First-principles data

PBEsol on r2SCAN geometries run on hafnium in place of an niobium atom in amorphous Ni60Nb40, mean of the per-site values (remark: not checked against measurements; a learned potential made the glass; only 2 sites gave a value; sites were chosen for an easy hop of the host's atom) finished: binding energy to a neighbouring Nb vacancy (positive if they attract) = 0.13 eV, barrier to hop into a neighbouring Nb vacancy = 0.53 eV